Simulation summary

Task: estimate the PBEsol ΔSCF on r²SCAN+rVV10 geometries result for a Br atom (in Br3Sn; bonded to Sn) of the adsorbed product of the step O-H* + SnBr4 → O-SnBr3* + HBr on ZnO(0001) (wurtzite, hydroxylated, 5.6 bridging OH/nm²) (at a coverage of 0.92/nm²) (remark: its lab check passed, but had no case like this; the slab has an unscreened polarization field; the slab's own field lowers the top's lines by roughly 0.2 eV against the substrate's; the product may have lower forms; less sure, as electrons probably drifted into a level that the hole pulls down).
Answer: Br 3d5/2 core ionization energy (relative to the vacuum level of the surface with no adsorbate, calibrated using one experimental peak) 72.72 eV